Simulation summary

Calculations on a regular Ge-Ge bond with added O near the interface of nitrided GeO2 on Ge(001) (1.1 Å into the Ge from interface 2) with HISS (remark: one site in one model; the defect moves or rebonds away from this site; not checked against measurements) yield an E_bind of O (isolated-atom reference, positive = stable against loss of the atom), same charge 0 with and without the atom of 4.82 eV, a binding energy referenced to a single O atom in vacuum (p-type limit with E_F at the Ge VBM, positive for exothermic binding) of 4.82 eV, a binding energy referenced to a single O atom in vacuum (Fermi level midway between the Ge VBM and CBM, positive for exothermic binding) of 4.82 eV and an E_bind (isolated O atom reference, E_F = E_CBM(Ge), > 0 if bound) of 4.82 eV.